DFT results

Q: What does DFT (PBEsol) give for the neutral point defect Ga_In in InGa3As4 (indium gallium arsenide) [R3m] (32-atom cell)?
A: The mean outward NN displacement Δr around the defect is -0.112 Å and the max. displacement of host atoms is 0.135 Å.

Task: estimate the DFT (PBE) result for the neutral point defect V_Mg in cubic Laves phase Zn2Mg (24-atom cell).
Answer: mean outward NN displacement Δr around the defect -0.027 Å and max. displacement of host atoms 0.140 Å

Q: What does rev-vdW-DF2 give for a neutral W-on-Mo antisite in WMoSe2Te2 [P3m1] (24-atom cell)?
A: The mean outward NN displacement Δr around the defect is 0.002 Å and the max. displacement of host atoms is 0.007 Å.

Task: estimate the DFT (PBEsol) result for the neutral point defect Ni_Cd in CdNi3O4 (cadmium nickel oxide) [Pm-3m] (32-atom cell).
Answer: mean outward NN displacement Δr around the defect -0.252 Å and max. displacement of host atoms 0.252 Å

Q: What does DFT (PBEsol) give for the neutral point defect Sn_Hf in Zn2HfSnO6 (zinc hafnium tin oxide) [R3] (40-atom cell)?
A: The mean outward NN displacement Δr around the defect is 0.005 Å and the max. displacement of host atoms is 0.066 Å.

Task: estimate the DFT (PBEsol) result for the neutral point defect Si_C in SiC [I4/mmm] (under +2% of biaxial strain in the (001) plane, 32-atom cell).
Answer: mean outward NN displacement Δr around the defect 0.176 Å and max. displacement of host atoms 0.177 Å

Q: What does DFT (PBEsol) give for the neutral point defect Al_P in AlGa3P4 (aluminum gallium phosphide) [P-43m] (32-atom cell)?
A: The mean outward NN displacement Δr around the defect is 0.113 Å and the max. displacement of host atoms is 0.161 Å.

Task: estimate the DFT (PBEsol) result for the neutral point defect V_Al (next to 8 Al and 4 Ni) in intermetallic NiAl3 [Cmmm] (32-atom cell).
Answer: mean outward NN displacement Δr around the defect -0.144 Å and max. displacement of host atoms 1.433 Å

Q: What does rev-vdW-DF2 give for the neutral point defect V_Te (next to 3 Nb) in NbWTe4 (niobium tungsten telluride) [P-6m2] (24-atom cell)?
A: The mean outward NN displacement Δr around the defect is 0.256 Å and the max. displacement of host atoms is 0.435 Å.

Task: estimate the rev-vdW-DF2 result for the neutral point defect V_W in MoWS3Te [P3m1] (24-atom cell).
Answer: mean outward NN displacement Δr around the defect -0.023 Å and max. displacement of host atoms 0.326 Å

Task: estimate the DFT (PBEsol) result for a neutral Co vacancy in Co3Fe [Pm-3m] (32-atom cell).
Answer: mean outward NN displacement Δr around the defect -0.026 Å and max. displacement of host atoms 0.041 Å

Task: estimate the DFT (r2SCAN) result for the neutral point defect V_Zr in ZrTi3N4 (zirconium titanium nitride) [Pm-3m] (32-atom cell).
Answer: mean outward NN displacement Δr around the defect -0.017 Å and max. displacement of host atoms 0.121 Å

Q: What does PBE+D3(BJ) give for the neutral point defect V_Se in ZnSnSeTe [R3m] (28-atom cell)?
A: The mean outward NN displacement Δr around the defect is -0.202 Å and the max. displacement of host atoms is 0.229 Å.

Task: estimate the DFT (PBEsol) result for the neutral point defect V_Ba in BaSrSi4 (barium strontium silicide) [P2/m] (24-atom cell).
Answer: mean outward NN displacement Δr around the defect -0.054 Å and max. displacement of host atoms 0.079 Å

Task: estimate the DFT (r2SCAN) result for the neutral point defect V_Ti in TiO2-II (24-atom cell).
Answer: mean outward NN displacement Δr around the defect 0.151 Å and max. displacement of host atoms 0.334 Å

Task: estimate the PBE+D3(BJ) result for the neutral point defect Sb_Se (6-fold site) in BiSbSeTe2 [Cm] (30-atom cell).
Answer: mean outward NN displacement Δr around the defect 0.023 Å and max. displacement of host atoms 0.083 Å

Q: What does DFT (PBEsol) give for the neutral point defect V_Ti in TiGeO4 [Cmmm] (24-atom cell)?
A: The mean outward NN displacement Δr around the defect is 0.114 Å and the max. displacement of host atoms is 0.182 Å.

Q: What does DFT (PBEsol) give for the neutral point defect V_Cd in CdZnO2 (cadmium zinc oxide) [P4/mmm] (32-atom cell)?
A: The mean outward NN displacement Δr around the defect is 0.051 Å and the max. displacement of host atoms is 0.134 Å.

Q: What does DFT (r2SCAN) give for the neutral point defect Si_Ti in Ti2SiGe [C2/m] (28-atom cell) (remark: doubtful: the cell's symmetry or starting geometry may have kept it from a lower structure)?
A: The mean outward NN displacement Δr around the defect is 0.021 Å and the max. displacement of host atoms is 0.271 Å.

Q: What does DFT (r2SCAN) give for a neutral Ag-on-Au antisite in AgAuF4 [I4/mcm] (24-atom cell)?
A: The mean outward NN displacement Δr around the defect is 0.030 Å and the max. displacement of host atoms is 0.035 Å.

Q: What does DFT (LDA) give for the neutral point defect V_N (site 2 of 6) in In4GaAlN6 (indium gallium aluminum nitride) [P3m1] (36-atom cell)?
A: The mean outward NN displacement Δr around the defect is -0.104 Å and the max. displacement of host atoms is 0.150 Å.

Q: What does DFT (r2SCAN) give for the neutral point defect V_Ge (site 3 of 4) in PbSiGe2 [P1] (32-atom cell)?
A: The mean outward NN displacement Δr around the defect is -0.291 Å and the max. displacement of host atoms is 0.579 Å.

Task: estimate the r2SCAN+D3(BJ) result for the neutral point defect V_W (next to 6 S) in W2S3Se [R3m] (24-atom cell).
Answer: mean outward NN displacement Δr around the defect 0.028 Å and max. displacement of host atoms 0.105 Å

Task: estimate the DFT (PBEsol) result for a neutral Sb vacancy (next to 4 In) in In4BAs2Sb3 [Cm] (30-atom cell).
Answer: mean outward NN displacement Δr around the defect -0.551 Å and max. displacement of host atoms 0.680 Å

Task: estimate the DFT (PBE) result for the neutral point defect V_O (next to 1 Mg and 3 Zn) in MgCdZnO3 (magnesium cadmium zinc oxide) [P3m1] (24-atom cell).
Answer: mean outward NN displacement Δr around the defect -0.037 Å and max. displacement of host atoms 0.050 Å

Q: What does DFT (PBEsol) give for the neutral point defect V_C (site 2 of 3) in Ti3W3C5 (titanium tungsten carbide) [Cm] (33-atom cell)?
A: The mean outward NN displacement Δr around the defect is 0.035 Å and the max. displacement of host atoms is 0.071 Å.

Q: What does DFT (PBE) give for the neutral point defect V_Sn in SnS2 (tin sulfide) [Fd-3m] (48-atom cell)?
A: The mean outward NN displacement Δr around the defect is -0.182 Å and the max. displacement of host atoms is 0.799 Å.

Task: estimate the DFT (PBEsol) result for a neutral Zr-on-Ti antisite (5-fold site) in Pb3ZrTi2O9 [Cm] (30-atom cell).
Answer: mean outward NN displacement Δr around the defect 0.105 Å and max. displacement of host atoms 0.323 Å

Task: estimate the DFT (PBEsol) result for a neutral Mo vacancy in Mo6PtAl [Pm-3] (32-atom cell).
Answer: mean outward NN displacement Δr around the defect -0.016 Å and max. displacement of host atoms 0.145 Å

Q: What does DFT (PBEsol) give for neutral vanadium on the Si site (next to 2 Nb, 5 Si and 3 V) in Nb2VSi6 (niobium vanadium silicide) [C222] (36-atom cell)?
A: The mean outward NN displacement Δr around the defect is -0.009 Å and the max. displacement of host atoms is 0.082 Å.

Q: What does DFT (PBEsol) give for the neutral point defect N_Al (site 2 of 2) in ScAl2N3 (scandium aluminum nitride) [P3m1] (24-atom cell)?
A: The mean outward NN displacement Δr around the defect is 0.018 Å and the max. displacement of host atoms is 0.315 Å.

Q: What does DFT (PBEsol) give for the neutral point defect In_Ga in ScIn2GaN4 (scandium indium gallium nitride) [P3m1] (32-atom cell)?
A: The mean outward NN displacement Δr around the defect is 0.137 Å and the max. displacement of host atoms is 0.139 Å.